Si₇C in Cm by LDA -> average DOS within approximately ±0.4 eV of the Fermi level 0.099 states/eV per atom
La₃GeS₂(112̄0) surface in P3̄m1, 10.6 Å slab by LDA (remark: doubtful: it includes the strain energy of another functional's geometry) -> surface energy per unit area 1.19 J/m2
Ta₂MoO₆(0 0 1) surface in P4₂/mnm, 17.0 Å slab by HSE06 (remark: doubtful: the cell isn't fully relaxed) -> surface energy per unit area 2.68 J/m2
CoTiO3 in R-3, (0001) surface, 13.8 Å film by r2SCAN -> net magnetic moment μ 0.60 μ_B/atom
Zr4VCN4 in P1 by r²SCAN+D3(BJ)-ATM+SOC -> average DOS within approximately ±0.4 eV of the Fermi level 0.388 states/eV per atom
HfPtSe₂Te₂ in Cm by r²SCAN+D3(BJ) -> mean layer spacing 6.306 Å
Hg₂ZnS₃(1 0 0) surface in Cmc2₁, 18.1 Å slab by PBEsol -> calculated E_gap 0.81 eV
ScZrSi in P4/nmm, neutral Sc vacancy, 24-atom host supercell by r2SCAN -> average outward relaxation of the first-neighbor shell around the defect 0.097 Å, largest host-atom relaxation distance 0.099 Å
ordered PtSe₁.₅Te₀.₅, two-dimensional structure by LDA -> ionisation energy 5.38 eV
Zr₆AuSn in Pm3̄, In atom occupying a Sn lattice site, 1/4 substitution by r2SCAN -> substitution energy 0.53 eV
Nb4Mo, (110) film, about 10 Å thick ({310} on the underlying cubic axes), with Ni for the outermost Nb by PBEsol -> mean nearest-neighbour distance 2.606 Å, thickness between the outermost atoms 8.085 Å, substituent–host nearest-neighbor distance in the film 2.530 Å
Y₃PdNiCuAl₃ in P3, neutral native Ni interstitial, 27-atom host supercell by r2SCAN -> average DOS within approximately ±0.4 eV of the Fermi level 0.604 states/eV per atom
Bi₃InS₆ in Cmc2₁, Se atom occupying a S lattice site (site 1 of 4), 1/24 substitution by DD-r²SCANH -> calculated widest gap in the density of states around E_F 2.141 eV, calculated energy of the lowest unoccupied state relative to the highest occupied state 2.141 eV
Y3Ag2In in P4/mmm, (110) surface, 5.1 Å film by r2SCAN -> surface energy per unit area 1.06 J/m2
ordered LaIr₂Ge₀.₅Si₁.₅ in P4̄m2 by r2SCAN -> average DOS within approximately ±0.4 eV of the Fermi level 0.478 states/eV per atom
VCoNi₃Si₇ in Amm2 by vdW-DF3-opt1 -> average DOS within approximately ±0.4 eV of the Fermi level 0.388 states/eV per atom